First-principles data

When B$_4$P$_3$As (P3m1, no. 156) (+2.4% shear deformation between [11$\bar{2}$0] and [1$\bar{1}$00]) is calculated with DFT-PBEsol, the average nearest-neighbor distance ⟨d$_{NN}$⟩ is 1.965 Å, the shortest B–neighbor distance in the first coordination shell is 1.957 Å and the longest B bond length in the first coordination shell is 2.084 Å.
When CrIrTe (Cmcm) is calculated with SCAN+rVV10, the mean atomic volume is 19.7 Å³ per atom.
When Co4Ga (I4/m) (-3.6% biaxial strain in the (001) plane) is calculated with DFT (LDA), the magnetization M is 0.91 μ_B/atom.
When U$_2$Cu$_2$In (P4/mbm, no. 127) is calculated with rev-vdW-DF2+SOC (remark: not the ground state), the magnetization M is 1.03 μ_B/atom.